DFT results

r²SCAN+rVV10 run on Ru(0001)-p(2×2)-O (θ = 1/4, hcp sites), Br atom (bonded to 3 Ru of the surface; one of 2 alike) of reacted Br2 (split into 2 × Br (on Ru)), coverage 0.99 × 10¹⁴ cm⁻² (remark: other products may be lower) finished: d_min(Br_ads–Ru_surf) = 2.58 angstrom, Br-Ru bond length to surface (max) = 2.65 angstrom, z coordinate relative to the highest non-hydrogen atom of the slab without adsorbate = 1.0 angstrom